First-principles data

GaAl₄As₄Sb in Cm, no. 8; PBE; lattice parameter a: 7.148 Å; b-axis length: 4.127 Å; lattice constant c: 17.03 Å
AlN in Fm3̄m, no. 225, Si-on-Al substitution (SiAl), site fraction 1/27; PET-OMat-S (machine-learned potential); substitution energy: 1.8 eV